Crystal, Symmetry, Functional, Result
Zn4Ni9Sr, I4/mcm, r2SCAN, cell volume per atom 13.1 Å³/atom
RhCo3As4, Pm, r2SCAN, cell volume per atom 13.9 Å³/atom
PtTb7I12, R-3, r²SCAN+rVV10 shifted to the HSE06 gap, RI at 589 nm (polarization ⊥ c) 2.23; refractive index along the c axis at 589 nm 2.18
SnCrRh2, I4/mmm, r2SCAN, average QTAIM atomic volume of Rh 17.3 Å^3; average QTAIM atomic volume of Cr 10.6 Å^3; average QTAIM atomic volume of Sn 15.4 Å^3